Crystal & System & Theory & Remark & Ionisation energy [eV] \\
\hline
Bi2Se2Te & S incorporated on the Se sublattice (3-fold site) in a sheet, 12.5% S & r2SCAN & doubtful & 5.66 \\